TiSi (Pnma), randomly located silicon vacancy defects (V_Si), c = 3.1/100 per lattice site, or 6% relative to Si sites only by r²SCAN on PBEsol geometries → N(EF) 0.52 states/(eV atom)
Mo3Al (Pm-3n), free-standing (111) nanofilm (thickness 0.46 nm), atomic layers: 7, termination: Al on both faces by PBEsol + non-self-consistent spin-orbit coupling on rescaled r²SCAN geometries → N(EF) 0.986 states/(eV atom)
IrAl (Pm-3m), random distribution of interstitial oxygen, defect-to-lattice-site ratio 6.1:100 by LDA on PBEsol geometries (remark: a cell changed shape, which a film might not allow; not fully relaxed) → N(EF) 0.24 states/(eV atom)
TaN (P-6m2), randomly placed H atoms on N sites, 2.9 per 100 lattice sites, or 6% of the N sites by DFT (PBEsol) → N(EF) 0.23 states/(eV atom)
Al3Sc (Pm-3m), randomly placed Al vacancies, 2.9 per 100 lattice sites, or 4% of the Al sites by LDA on PBEsol geometries → N(EF) 0.33 states/(eV atom)
Ag (Fm-3m), free-standing (111) nanofilm (thickness 1.19 nm), 5 ML thick by RPBE on rescaled r²SCAN geometries → N(EF) 0.300 states/(eV atom)
WC (P-6m2), randomly placed Cl atoms on C sites, 2.9 per 100 lattice sites, or 6% of the C sites by LDA on PBEsol geometries → N(EF) 0.14 states/(eV atom)
IrSi (Pnma), free-standing (100) nanofilm (thickness 0.55 nm), 6 atomic layers, Si termination top and bottom, bulk-truncated d12(Si–Ir) = 1.00 Å by PBEsol on rescaled r²SCAN geometries → N(EF) 0.575 states/(eV atom)
Mo2N (I41/amd), freestanding [110]-oriented nanowire, 0.55 nm in diameter,, 12 atoms/cell, cell formula Mo8N4 by PBEsol on rescaled r²SCAN geometries (remark: partly reconstructed from the ideal cut; functionals differ widely on its moments; its moments gain little, and may vanish with more k-points) → electronic DOS per atom at the Fermi energy (smearing applied, Fermi energy in the bandgap) 0.390 states/(eV atom)
CuAl2 (I4/mcm), freestanding [001]-oriented nanowire, 0.65 nm in diameter,, 11 atoms/cell, cell formula Al7Cu4 by PBEsol on rescaled r²SCAN geometries (remark: partly reconstructed from the ideal cut) → N(EF) 0.401 states/(eV atom)
HfAl (Cmcm), randomly located hafnium vacancy defects (V_Hf), c = 6.2/100 per lattice site, or 12% relative to Hf sites only by r²SCAN on PBEsol geometries → N(EF) 0.57 states/(eV atom)
CuAl (C2/m), randomly located copper vacancy defects (V_Cu), c = 12.0/100 per lattice site, or 24% relative to Cu sites only by DFT (PBEsol) → N(EF) 0.27 states/(eV atom)